Simulation summary

| crystal | symmetry | functional | aggregate shear-wave velocity V_S [km s⁻¹] | Debye temperature from elastic wave velocities [K] |
|---|---|---|---|---|
| CoCu | Imma | PET-OMat-S (machine-learned potential) | 2.760 | 409.8 |
| MgZnSnSe4 | Ama2 | PET-OMAD-S+D3(BJ) (machine-learned potential) | 1.898 | 215.7 |
| SiGe | P21 | PBEsol | 3.493 | 430.1 |
| SnGe | F-43m | PET-OMAD-S (machine-learned potential) | 2.134 | 231.7 |